TaLa$_{2}$NaO$_{6}$ (P2$_{1}$/c, No. 14) (+3% shear strain between [010] and [001]) was studied in PBEsol, where its elastic strain energy equals 2.474 meV atom⁻¹ and its τ equals 1.925 GPa. Pb4SnS5 (R-3m) (+6.75% shear strain between [11-20] and [1-100]) was studied in SOGGA, where its elastic strain energy equals 12.72 meV atom⁻¹ and its τ equals 2.390 GPa. RuIrNi3Al5 (P4mm) (+3% biaxial strain in the (001) plane) was studied in PET-OMAD-S (machine-learned potential), where its elastic strain energy equals 18.74 meV atom⁻¹ and its average in-plane stress (σ$_{xx}$ + σ$_{yy}$)/2 (tensile > 0) equals 8.209 GPa. Within r²SCAN, SnBi$_{2}$SrO$_{6}$ (R3, No. 146) (-2.4% biaxial strain in the (10-10) plane) is found to have an elastic strain energy of -2.975 meV atom⁻¹ and an average in-plane stress (σ$_{xx}$ + σ$_{yy}$)/2 (tensile > 0) of -0.744 GPa.